Relaxed structures from a DFT study of Ce on Hf's site in HfZrO4 (P-1)

They can include metastable forms and reference structures, such as a clean host or a free molecule. Learned potentials proposed many of the starting structures, and made any amorphous part.

A periodic cell (CeHf11O48Zr12, charge +2), relaxed in HSE06 with forces of up to 0.53 eV/Å left:
72
Lattice="-6.0065 5.1987 -5.2178 -6.0416 -5.2094 -5.2139 -3.3502 0.0228 10.493" pbc="T T T"
O -8.567 -0.93 -7.069
Zr -10.287 0.144 -6.745
Hf -7.368 -2.413 -6.355
Hf -7.408 2.742 -6.35
O -9.108 1.679 -6.069
O -10.923 -1.309 -5.336
O -6.213 -4.023 -5.211
O -11.384 1.23 -5.069
O -6.284 1.251 -5.139
O -8.104 -1.748 -4.48
O -8.144 3.505 -4.507
Hf -9.82 2.375 -4.168
Hf -9.81 -2.843 -4.147
Ce -4.713 -2.753 -4.06
Zr -11.973 -0.263 -3.681
Zr -6.972 -0.215 -3.727
O -8.615 0.897 -3.411
O -10.499 -1.347 -2.738
O -5.44 -1.29 -2.651
O -5.343 3.838 -2.748
O -10.881 1.34 -2.511
O -5.814 1.339 -2.499
O -5.875 -3.904 -2.427
O -7.763 -1.002 -1.856
O -2.583 -0.982 -1.95
O -7.679 4.244 -1.878
O -12.831 -0.876 -1.801
Zr -14.647 0.032 -1.495
Zr -9.354 0.209 -1.512
Zr -4.247 0.203 -1.529
Hf -6.464 2.808 -1.096
Hf -6.513 -2.399 -1.028
O -8.152 1.686 -0.767
O -3.007 1.657 -0.814
O -8.105 -3.657 -0.554
O -10.049 -1.29 -0.105
O -4.932 -1.291 -0.117
O -10.523 1.274 0.088
O -5.351 1.275 0.11
O -12.354 -1.765 0.824
O -7.294 -1.637 0.776
O -7.259 3.6 0.784
Hf -9.024 -2.732 1.088
Hf -8.933 2.379 1.067
Zr -0.917 -0.259 1.506
Zr -11.175 -0.231 1.526
Zr -6.046 -0.184 1.509
O -12.917 0.784 1.774
O -7.732 0.94 1.83
O -2.542 0.944 1.861
O -7.5 -3.933 2.209
O -9.608 -1.33 2.515
O -4.432 -1.33 2.46
O -9.583 3.873 2.48
O -10.055 -3.903 2.666
O -10.076 1.349 2.713
O -4.889 1.356 2.719
O -6.73 -0.829 3.407
O -7.391 -3.443 3.59
Zr -8.481 0.241 3.703
Zr -3.314 0.244 3.703
Hf -5.457 -2.325 4.002
Hf -5.608 2.8 4.134
O -7.317 1.739 4.434
O -3.977 -1.251 5.067
O -9.179 -1.232 5.097
O -9.165 3.868 5.132
O -4.499 1.294 5.317
O -6.272 -1.785 5.859
Hf -8.05 2.373 6.337
Zr -5.173 -0.203 6.696
O -6.893 0.826 7.017

A periodic cell (CeHf11O48Zr12), relaxed in HSE06:
72
Lattice="-6.0065 5.1987 -5.2178 -6.0416 -5.2094 -5.2139 -3.3502 0.0228 10.493" pbc="T T T"
O -8.533 -0.898 -7.001
Zr -10.26 0.189 -6.701
Hf -7.373 -2.398 -6.298
Hf -7.346 2.813 -6.302
O -9.079 1.729 -6.022
O -10.923 -1.28 -5.303
O -6.315 -3.987 -5.151
O -11.383 1.266 -5.061
O -6.258 1.29 -5.093
O -8.099 -1.749 -4.382
O -8.09 3.474 -4.415
Hf -9.829 -2.82 -4.1
Hf -9.821 2.393 -4.123
Zr -12.053 -0.224 -3.666
Zr -6.953 -0.192 -3.679
O -8.643 0.886 -3.396
O -10.478 -1.346 -2.693
O -5.319 3.852 -2.712
O -5.409 -1.271 -2.632
O -10.934 1.349 -2.472
O -5.812 1.36 -2.477
O -5.864 -3.9 -2.411
O -12.785 -0.884 -1.766
O -7.696 -0.883 -1.775
O -2.533 -0.89 -1.82
O -7.636 4.313 -1.794
Zr -14.497 0.217 -1.481
Zr -9.377 0.22 -1.481
Zr -4.237 0.228 -1.498
Hf -6.457 2.815 -1.064
Hf -6.485 -2.377 -1.046
O -8.202 -3.464 -0.767
O -8.179 1.73 -0.774
O -3.059 1.743 -0.794
O -10.031 -1.268 -0.075
O -4.898 -1.264 -0.078
O -5.364 1.272 0.142
O -10.49 1.275 0.156
O -7.212 -1.725 0.843
O -7.19 3.471 0.832
O -12.331 -1.741 0.86
Hf -8.935 -2.807 1.128
Hf -8.923 2.402 1.116
Zr -0.894 -0.228 1.528
Zr -11.135 -0.234 1.577
Zr -6.028 -0.205 1.555
O -7.775 -4.342 1.821
O -7.743 0.889 1.839
O -2.608 0.875 1.818
O -12.855 0.798 1.894
O -9.573 -1.339 2.539
O -4.447 -1.337 2.517
O -9.563 3.876 2.542
O -10.067 -3.836 2.763
O -10.051 1.364 2.775
O -4.915 1.352 2.758
O -6.759 -0.865 3.455
Zr -3.325 0.234 3.725
Zr -8.475 0.254 3.74
Hf -5.531 -2.365 4.131
Hf -5.562 2.825 4.17
O -7.254 -3.486 4.388
O -7.286 1.743 4.464
O -9.203 -1.187 5.137
O -3.945 -1.249 5.121
O -9.11 3.94 5.16
O -4.467 1.288 5.369
O -6.199 -1.693 6.023
Ce -8.011 -2.756 6.382
Hf -8.029 2.407 6.365
Zr -5.1 -0.165 6.791
O -6.859 0.877 7.075

A periodic cell (CeHf11O48Zr12, charge -1, net moment 1 μB), relaxed in HSE06:
72
Lattice="-6.0065 5.1987 -5.2178 -6.0416 -5.2094 -5.2139 -3.3502 0.0228 10.493" pbc="T T T"
O -8.522 -0.913 -6.974
Zr -10.249 0.187 -6.71
Hf -7.36 -2.409 -6.288
Hf -7.338 2.825 -6.296
O -9.075 1.738 -6.021
O -10.925 -1.279 -5.301
O -6.369 -4.02 -5.188
O -6.263 1.313 -5.083
O -11.375 1.272 -5.048
O -8.099 -1.763 -4.359
O -8.084 3.481 -4.412
Hf -9.829 -2.822 -4.103
Hf -9.817 2.398 -4.12
Zr -12.053 -0.223 -3.667
Zr -6.957 -0.189 -3.672
O -8.642 0.89 -3.393
O -10.48 -1.35 -2.696
O -5.316 3.848 -2.71
O -5.455 -1.215 -2.566
O -10.924 1.344 -2.479
O -5.818 1.376 -2.477
O -5.898 -3.925 -2.367
O -12.78 -0.885 -1.767
O -7.731 -0.895 -1.765
O -2.535 -0.887 -1.817
O -7.634 4.31 -1.796
Zr -14.491 0.238 -1.478
Zr -9.385 0.219 -1.476
Zr -4.246 0.226 -1.496
Hf -6.457 2.82 -1.066
Hf -6.486 -2.377 -1.042
O -8.213 -3.453 -0.774
O -8.175 1.728 -0.778
O -3.074 1.757 -0.8
O -10.037 -1.275 -0.079
O -4.892 -1.264 -0.059
O -5.371 1.267 0.141
O -10.485 1.27 0.156
O -7.178 3.455 0.841
O -12.316 -1.774 0.867
O -7.21 -1.733 0.853
Hf -8.942 -2.808 1.124
Hf -8.928 2.408 1.111
Zr -0.875 -0.212 1.523
Zr -11.146 -0.24 1.589
Zr -6.032 -0.203 1.559
O -7.79 -4.368 1.786
O -7.752 0.885 1.827
O -2.616 0.865 1.81
O -12.847 0.716 1.913
O -9.563 -1.34 2.535
O -4.449 -1.337 2.52
O -9.559 3.877 2.548
O -10.059 -3.822 2.747
O -10.053 1.37 2.779
O -4.92 1.351 2.753
O -6.758 -0.847 3.457
Zr -3.318 0.232 3.722
Zr -8.488 0.258 3.742
Hf -5.536 -2.364 4.129
Hf -5.565 2.822 4.168
O -7.24 -3.482 4.303
O -7.292 1.745 4.458
O -3.877 -1.246 5.105
O -9.255 -1.133 5.118
O -9.091 3.939 5.164
O -4.472 1.282 5.357
O -6.097 -1.677 5.995
Ce -8.008 -2.727 6.402
Hf -8.029 2.408 6.369
Zr -5.091 -0.169 6.782
O -6.872 0.86 7.069

A periodic cell (CeHf11O48Zr12, charge +1, net moment 1 μB), relaxed in HSE06 with forces of up to 0.14 eV/Å left:
72
Lattice="-6.0065 5.1987 -5.2178 -6.0416 -5.2094 -5.2139 -3.3502 0.0228 10.493" pbc="T T T"
O -8.513 -0.904 -6.988
Zr -10.233 0.162 -6.698
Hf -7.357 -2.415 -6.292
Hf -7.344 2.82 -6.313
O -9.072 1.72 -6.013
O -10.927 -1.291 -5.298
O -6.308 -3.982 -5.139
O -11.37 1.257 -5.057
O -6.258 1.295 -5.111
O -8.074 3.468 -4.414
O -8.089 -1.74 -4.336
Hf -9.824 -2.825 -4.096
Hf -9.794 2.403 -4.116
Zr -12.073 -0.243 -3.675
Zr -6.936 -0.153 -3.738
O -8.645 0.879 -3.368
O -10.46 -1.332 -2.684
O -5.315 3.834 -2.705
O -5.483 -1.271 -2.598
O -5.832 1.339 -2.486
O -10.967 1.373 -2.479
O -5.84 -3.928 -2.402
O -12.774 -0.874 -1.771
O -7.763 -0.943 -1.754
O -2.543 -0.899 -1.832
O -7.636 4.304 -1.783
Zr -14.494 0.22 -1.481
Zr -4.23 0.228 -1.5
Zr -9.504 0.277 -1.47
Hf -6.453 2.801 -1.07
Hf -6.402 -2.47 -1.003
O -8.198 -3.414 -0.813
O -8.161 1.648 -0.78
O -3.049 1.744 -0.785
O -4.871 -1.274 -0.072
O -10.041 -1.244 -0.072
O -10.519 1.297 0.149
O -5.356 1.267 0.133
O -7.198 -1.718 0.82
O -7.198 3.455 0.82
O -12.326 -1.747 0.865
Hf -8.931 -2.788 1.12
Hf -8.931 2.4 1.117
Zr -6.022 -0.194 1.549
Zr -0.886 -0.233 1.53
Zr -11.135 -0.237 1.585
O -7.78 -4.343 1.794
O -7.743 0.893 1.832
O -2.604 0.864 1.815
O -12.853 0.794 1.896
O -9.565 -1.342 2.538
O -4.441 -1.326 2.523
O -9.562 3.878 2.538
O -4.912 1.36 2.749
O -10.062 -3.833 2.765
O -10.053 1.369 2.762
O -6.762 -0.848 3.442
Zr -3.323 0.23 3.716
Zr -8.473 0.261 3.724
Hf -5.559 -2.332 4.132
Hf -5.562 2.819 4.174
O -7.271 -3.467 4.389
O -7.284 1.748 4.46
O -3.946 -1.252 5.119
O -9.2 -1.179 5.138
O -9.106 3.945 5.156
O -4.449 1.294 5.361
O -6.217 -1.673 6.019
Ce -8.012 -2.753 6.396
Hf -8.02 2.412 6.361
Zr -5.094 -0.156 6.788
O -6.864 0.876 7.077

A periodic cell (CeHf11O48Zr12, charge +2), relaxed in DD-RSH-CAM with forces of up to 0.34 eV/Å left:
72
Lattice="-6.0065 5.1987 -5.2178 -6.0416 -5.2094 -5.2139 -3.3502 0.0228 10.493" pbc="T T T"
O -8.587 -0.957 -7.096
Zr -10.281 0.144 -6.743
Hf -7.381 -2.411 -6.36
Hf -7.413 2.742 -6.352
O -9.088 1.649 -6.036
O -10.934 -1.311 -5.344
O -6.193 -4.024 -5.205
O -11.376 1.232 -5.058
O -6.273 1.253 -5.129
O -8.119 -1.724 -4.501
O -8.159 3.523 -4.526
Hf -9.818 2.374 -4.163
Hf -9.806 -2.844 -4.143
Ce -4.715 -2.74 -4.05
Zr -11.976 -0.266 -3.685
Zr -6.98 -0.21 -3.726
O -8.598 0.919 -3.383
O -5.358 3.846 -2.759
O -10.512 -1.345 -2.744
O -5.455 -1.281 -2.661
O -10.865 1.336 -2.501
O -5.796 1.341 -2.49
O -5.86 -3.91 -2.414
O -2.603 -1.007 -1.974
O -7.773 -1.011 -1.873
O -7.693 4.231 -1.895
O -12.851 -0.905 -1.834
Zr -14.649 0.02 -1.502
Zr -9.347 0.211 -1.507
Zr -4.243 0.201 -1.53
Hf -6.467 2.808 -1.1
Hf -6.518 -2.397 -1.031
O -2.991 1.627 -0.785
O -8.14 1.669 -0.747
O -8.099 -3.665 -0.542
O -10.059 -1.293 -0.108
O -4.945 -1.295 -0.124
O -10.51 1.275 0.095
O -5.336 1.276 0.116
O -12.373 -1.733 0.793
O -7.307 -1.622 0.757
O -7.264 3.61 0.761
Hf -9.021 -2.732 1.089
Hf -8.929 2.38 1.068
Zr -0.928 -0.266 1.506
Zr -11.181 -0.23 1.528
Zr -6.051 -0.185 1.505
O -12.889 0.81 1.807
O -7.718 0.958 1.849
O -2.523 0.964 1.886
O -7.488 -3.921 2.229
O -9.623 -1.332 2.508
O -4.448 -1.327 2.452
O -9.598 3.875 2.47
O -10.04 -3.907 2.674
O -10.059 1.344 2.722
O -4.874 1.351 2.725
O -6.75 -0.85 3.375
O -7.37 -3.479 3.603
Zr -8.479 0.243 3.703
Zr -3.31 0.245 3.707
Hf -5.458 -2.319 3.998
Hf -5.61 2.797 4.133
O -7.3 1.711 4.459
O -9.2 -1.232 5.082
O -3.987 -1.249 5.059
O -9.179 3.866 5.122
O -4.489 1.298 5.325
O -6.284 -1.755 5.832
Hf -8.047 2.373 6.338
Zr -5.176 -0.204 6.696
O -6.866 0.859 7.048

A periodic cell (CeHf11O48Zr12), relaxed in DD-RSH-CAM:
72
Lattice="-6.0065 5.1987 -5.2178 -6.0416 -5.2094 -5.2139 -3.3502 0.0228 10.493" pbc="T T T"
O -8.55 -0.927 -7.027
Zr -10.252 0.187 -6.699
Hf -7.376 -2.4 -6.299
Hf -7.35 2.813 -6.304
O -9.063 1.703 -5.994
O -10.934 -1.283 -5.313
O -6.299 -3.983 -5.139
O -11.371 1.267 -5.052
O -6.247 1.293 -5.084
O -8.114 -1.725 -4.407
O -8.105 3.497 -4.439
Hf -9.825 -2.821 -4.098
Hf -9.818 2.393 -4.121
Zr -12.057 -0.225 -3.667
Zr -6.957 -0.192 -3.682
O -8.624 0.91 -3.37
O -10.493 -1.343 -2.702
O -5.334 3.858 -2.722
O -5.421 -1.266 -2.644
O -10.918 1.345 -2.462
O -5.797 1.359 -2.468
O -5.844 -3.9 -2.404
O -12.802 -0.907 -1.792
O -7.712 -0.904 -1.8
O -2.554 -0.917 -1.846
O -7.652 4.292 -1.819
Zr -14.491 0.218 -1.481
Zr -9.371 0.221 -1.479
Zr -4.233 0.228 -1.498
Hf -6.461 2.816 -1.066
Hf -6.49 -2.376 -1.046
O -8.164 1.707 -0.751
O -3.043 1.716 -0.769
O -8.188 -3.488 -0.744
O -10.044 -1.27 -0.085
O -4.91 -1.267 -0.088
O -10.478 1.278 0.166
O -5.351 1.273 0.151
O -12.346 -1.716 0.835
O -7.228 -1.7 0.818
O -7.204 3.496 0.808
Hf -8.932 -2.808 1.13
Hf -8.919 2.403 1.117
Zr -0.901 -0.23 1.527
Zr -11.14 -0.236 1.575
Zr -6.033 -0.205 1.554
O -7.757 -4.32 1.845
O -2.589 0.898 1.844
O -12.832 0.825 1.923
O -7.726 0.913 1.864
O -9.588 -1.337 2.529
O -4.464 -1.335 2.509
O -9.579 3.88 2.533
O -10.053 -3.842 2.771
O -4.899 1.348 2.766
O -10.035 1.36 2.784
O -6.777 -0.886 3.428
Zr -3.321 0.233 3.727
Zr -8.47 0.254 3.742
Hf -5.539 -2.365 4.13
Hf -5.566 2.824 4.168
O -7.243 -3.507 4.414
O -7.272 1.719 4.488
O -3.957 -1.253 5.111
O -9.211 -1.19 5.128
O -9.124 3.939 5.15
O -4.456 1.29 5.379
O -6.224 -1.661 5.995
Ce -8.013 -2.759 6.389
Hf -8.026 2.407 6.366
Zr -5.107 -0.166 6.789
O -6.841 0.904 7.102

A periodic cell (CeHf11O48Zr12, charge -1, net moment 1 μB), relaxed in DD-RSH-CAM:
72
Lattice="-6.0065 5.1987 -5.2178 -6.0416 -5.2094 -5.2139 -3.3502 0.0228 10.493" pbc="T T T"
O -8.538 -0.95 -6.997
Zr -10.24 0.181 -6.706
Hf -7.36 -2.414 -6.285
Hf -7.342 2.824 -6.298
O -9.059 1.712 -5.995
O -10.934 -1.284 -5.31
O -6.351 -4.023 -5.18
O -6.253 1.316 -5.074
O -11.363 1.272 -5.039
O -8.111 -1.743 -4.379
O -8.099 3.504 -4.437
Hf -9.824 -2.824 -4.1
Hf -9.815 2.397 -4.119
Zr -12.057 -0.225 -3.669
Zr -6.963 -0.188 -3.672
O -8.623 0.915 -3.367
O -10.495 -1.348 -2.704
O -5.332 3.854 -2.722
O -5.474 -1.199 -2.566
O -10.908 1.341 -2.471
O -5.802 1.38 -2.469
O -5.876 -3.923 -2.36
O -12.797 -0.91 -1.792
O -7.753 -0.918 -1.789
O -2.559 -0.917 -1.845
O -7.648 4.29 -1.821
Zr -14.483 0.239 -1.478
Zr -9.381 0.22 -1.473
Zr -4.245 0.227 -1.495
Hf -6.461 2.821 -1.068
Hf -6.492 -2.373 -1.04
O -8.197 -3.477 -0.751
O -8.161 1.706 -0.755
O -3.058 1.729 -0.772
O -10.049 -1.277 -0.089
O -4.904 -1.268 -0.066
O -10.475 1.274 0.166
O -5.359 1.269 0.151
O -12.332 -1.75 0.841
O -7.226 -1.707 0.829
O -7.191 3.48 0.815
Hf -8.938 -2.808 1.126
Hf -8.924 2.409 1.11
Zr -0.883 -0.216 1.519
Zr -11.151 -0.245 1.589
Zr -6.037 -0.202 1.558
O -7.773 -4.347 1.807
O -2.597 0.888 1.836
O -12.826 0.73 1.944
O -7.734 0.911 1.851
O -9.577 -1.338 2.526
O -4.465 -1.335 2.512
O -9.577 3.881 2.537
O -10.043 -3.826 2.754
O -4.903 1.346 2.762
O -10.038 1.367 2.787
O -6.777 -0.869 3.428
Zr -3.312 0.23 3.726
Zr -8.484 0.258 3.742
Hf -5.542 -2.362 4.125
Hf -5.569 2.82 4.167
O -7.224 -3.503 4.32
O -7.279 1.721 4.482
O -3.886 -1.252 5.094
O -9.263 -1.131 5.109
O -9.104 3.934 5.153
O -4.46 1.285 5.367
O -6.125 -1.628 5.956
Ce -8.004 -2.726 6.416
Hf -8.028 2.409 6.369
Zr -5.097 -0.166 6.782
O -6.855 0.889 7.097

A periodic cell (CeHf11O48Zr12, charge +1, net moment 1 μB), relaxed in DD-RSH-CAM with forces of up to 0.24 eV/Å left:
72
Lattice="-6.0065 5.1987 -5.2178 -6.0416 -5.2094 -5.2139 -3.3502 0.0228 10.493" pbc="T T T"
O -8.531 -0.935 -7.016
Zr -10.223 0.156 -6.698
Hf -7.36 -2.417 -6.296
Hf -7.348 2.819 -6.316
O -9.057 1.693 -5.985
O -10.938 -1.294 -5.306
O -6.297 -3.978 -5.127
O -11.363 1.262 -5.052
O -6.247 1.297 -5.101
O -8.103 -1.719 -4.357
O -8.089 3.489 -4.439
Hf -9.822 -2.827 -4.098
Hf -9.79 2.404 -4.112
Zr -12.078 -0.245 -3.676
Zr -6.942 -0.146 -3.748
O -8.631 0.903 -3.343
O -10.471 -1.326 -2.691
O -5.327 3.836 -2.716
O -5.502 -1.268 -2.607
O -5.821 1.332 -2.478
O -10.954 1.372 -2.469
O -5.823 -3.933 -2.394
O -2.564 -0.926 -1.858
O -7.785 -0.964 -1.777
O -12.789 -0.9 -1.8
O -7.653 4.281 -1.813
Zr -14.484 0.221 -1.481
Zr -4.226 0.228 -1.499
Zr -9.509 0.291 -1.464
Hf -6.459 2.802 -1.073
Hf -6.402 -2.483 -0.994
O -8.18 -3.453 -0.779
O -8.152 1.634 -0.753
O -3.033 1.718 -0.759
O -4.88 -1.28 -0.082
O -10.053 -1.242 -0.081
O -5.348 1.264 0.137
O -10.507 1.298 0.157
O -12.341 -1.721 0.841
O -7.213 -1.691 0.794
O -7.214 3.48 0.796
Hf -8.924 -2.793 1.123
Hf -8.929 2.403 1.117
Zr -6.025 -0.195 1.547
Zr -0.892 -0.241 1.528
Zr -11.141 -0.238 1.583
O -7.759 -4.32 1.822
O -2.583 0.886 1.841
O -12.826 0.819 1.927
O -7.724 0.919 1.859
O -9.578 -1.338 2.526
O -4.458 -1.321 2.513
O -9.579 3.882 2.531
O -10.048 -3.84 2.777
O -10.035 1.363 2.77
O -4.894 1.36 2.757
O -6.781 -0.871 3.41
Zr -3.319 0.227 3.72
Zr -8.467 0.26 3.727
Hf -5.567 -2.329 4.133
Hf -5.567 2.818 4.173
O -7.256 -3.49 4.408
O -7.269 1.723 4.485
O -3.961 -1.252 5.112
O -9.214 -1.18 5.131
O -9.119 3.944 5.144
O -4.438 1.303 5.371
O -6.241 -1.627 5.985
Ce -8.001 -2.756 6.398
Hf -8.015 2.414 6.36
Zr -5.098 -0.155 6.786
O -6.844 0.907 7.109
